DFT (r2SCAN) predicts that Hf2Ni2AlSb (R3m, no. 160) has a mass per unit volume of 9.66 g/cm^3 and a cohesive energy of 5.40 eV per atom.